Computed values

- ordered ZnSe0.25S0.75 (P-43m), platinum on the zinc site, ordered alloy: DD-RSH-CAM shortest Pt–S separation, defect charge +2 2.28 angstrom, Pt dopant offset from the lattice site at q = +2 0.35 angstrom, shortest Pt–S separation, defect charge +1 2.34 angstrom, Pt dopant offset from the lattice site at q = +1 0.03 angstrom, shortest Pt–S separation, defect charge 0 2.35 angstrom, Pt dopant offset from the lattice site at q = 0 0.32 angstrom